Calculated properties

crystal, system, functional, remark, ¹⁷O quadrupolar coupling constant C_Q [MHz]
amorphous InGaZnO4, "O atom (bonded to 1 In, 1 Ga and 1 Zn at 1.83 to 2.25 Å), defect-free, quenched sample 5", HSE06 on r2SCAN geometries, such values missed their lab check; a learned potential made the glass, 6.03